Compound  Space group  Theory  Mean Bader atomic volume of calcium [Å³]  Mean Bader atomic volume of zinc [Å³]  Mean Bader atomic volume of phosphorus [Å³]
CaZn2P2  P-3m1  r²SCAN  13.4  13.9  26.9